crystal & symmetry & system & method & remark & result \\
\hline
K$_{2}$MnI$_{5}$ & I4mm, no. 107 & - & r2SCAN+rVV10 & doubtful & hole mass (harmonic mean over directions) 0.252 m_e \\
NaICl$_{2}$ & P6$_{3}$/mmc, no. 194 & - & PET-MAD-S 1.6 (machine-learned potential) & - & volume 31.9 Å³ per atom \\
(010)-oriented MgCd$_{2}$O$_{3}$ surface & Cc, no. 9 & 15.6-Å-thick slab & HSE06 & - & mean distance to the nearest neighbour 2.016 Å; distance between the film's outermost nuclei 14.06 Å; shortest distance between two atoms 1.871 Å \\
(010)-oriented MgZn$_{4}$Se$_{4}$Te surface & Cm, no. 8 & 4.1-Å-thick slab & r²SCAN & - & electron affinity 3.00 eV \\
(101)-oriented Sc$_{3}$Cu$_{2}$Al surface & P4/mmm, no. 123 & 12.3-Å-thick slab & r²SCAN & - & work function 3.58 eV \\
MgZn2SnSe4 & I-42m & - & HSE06 & - & hole mass (harmonic mean over directions) 0.683 m_e \\
InAlAsSb & R3m & (11-20) surface, 10.8 Å film & LDA & - & electron affinity 4.28 eV \\
K$_{2}$NaGaI$_{4}$ & P2/m, no. 10 & neutral I-site vacancy (VI) (next to 2 Ga, 3 K and 1 Na), pure-element reservoirs, 32-atom supercell & LDA & doubtful: it includes the strain energy of another functional's geometry & formation energy 3.87 eV \\
CuP2O4H4 & P21/c & - & PBEsol+U+SOC & - & largest spin moment on one atom 0.711 μB; largest orbital moment on one atom, in size 0.119 μB \\
TiIrGe & Pnma & neutral Ti-on-Ge antisite, 24-atom cell, from the pure elements & HSE06 & doubtful: it includes the strain energy of another functional's geometry & formation energy 0.92 eV \\
Hg$_{3}$ZnS$_{2}$Se$_{2}$ & Pmm2, no. 25 & neutral Se-site vacancy (VSe), pure-element reservoirs, 32-atom supercell & r²SCAN & - & formation energy 1.48 eV \\
BaBi2O6 & P-31m & (10-11) surface, 14.8 Å film & HSE06 & - & surface energy 0.64 J/m² \\